DFT results

Q: What does rev-vdW-DF2 give for VPt$_2$S$_2$Se$_4$ (P3m1) (ferromagnetic)?
A: The cell volume per atom is 19.9 Å³ per atom.

Task: estimate the DFT (r2SCAN) result for Ir$_6$CoSi$_7$ (P4/mmm) (remark: without LO-TO splitting).
Answer: top zone-centre optical mode 455 cm-1

Q: What does DFT (r2SCAN) give for Mg$_2$Sc$_3$AlO$_8$ (R-3m) (remark: doubtful)?
A: The harmonic average of the effective mass of holes over crystal directions is 1.189 m_0.

Q: What does r²SCAN+rVV10 give for C$_8$H$_{18}$N$_4$O$_6$ (P2$_1$/c) (at 0.5 gigapascals)?
A: The harmonic average of the effective mass of holes over crystal directions is 5.572 m_0.